First-principles data

We ran MACE-MPA-0 (machine-learned potential) on SrAsH [R3m] and found that its heat of formation is -0.7 eV/atom.

We ran GGA-PBEsol on monoclinic PtRhCo8 [No. 11] (2/2 SL) and found that its volume per atom is 11 Å3/atom.

We ran MACE-MPA-0 (machine-learned potential) on tetragonal MnRhZn2 [No. 123] and found that its heat of formation is -0.2 eV/atom.

We ran optB88-vdW on orthorhombic TiWRu6Al4 [No. 47] (1/1 SL) (remark: doubtful: it includes the strain energy of another functional's geometry) and found that its heat of formation is -0.6 eV/atom.

When tetragonal SrMg2SnGe [No. 107] (3/3 SL) is calculated with GGA-PBEsol, the volume per atom is 25 Å3/atom.

We ran RPA@r²SCAN on hexagonal chromium diarsenide (CrAs2) [No. 194] and found that its heat of formation is -0.1 eV/atom.

When monoclinic Ni3Cu [No. 12] is calculated with r2SCAN meta-GGA (remark: doubtful: it includes the strain energy of another functional's geometry), the heat of formation is 0.0 eV/atom.

When tetragonal Ti2CuAl2 [No. 107] is calculated with MACE-MPA-0 (machine-learned potential), the Hill shear modulus is 69.38 GPa, the VRH-averaged elastic modulus E is 176.9 GPa, the elastic stiffness c11 is 199.2 GPa, the elastic stiffness c12 is 73.53 GPa, the elastic stiffness c13 is 111.5 GPa and the elastic stiffness c33 is 194.3 GPa.